Calculated properties

Within DFT (r2SCAN), As on O's site in alpha-quartz SiO2 (space group P3221) (charge +1, atom: Si with 3 O at 1.60 to 1.62 Å and 1 As at 2.34 Å, 2.3 Å from the defect) (remark: the ground state's spin is unsure) is found to have a net Bader charge on Si in the ground state of 2.95 e and a Δq_Bader(Si) relative to the pristine bulk of -0.28 e.

A surface Si atom (bonded to 3 Si, and to B of the adsorbate; 0.3 Å below the adsorbate-free surface's top heavy atom) beside reacted BCl3 (split into BCl2 (on Si) and Cl (on Si)) on bare Si(100) slab with p(2×2) dimer buckling (adsorbed at an areal density of 0.85/nm²) was studied in r2SCAN on r2SCAN+rVV10 geometries (remark: other products may be lower), where its net Bader charge of the silicon atom in the ground state equals 0.65 e and its Si Bader charge (core-hole state, incl. hole charge) equals -1.10 e.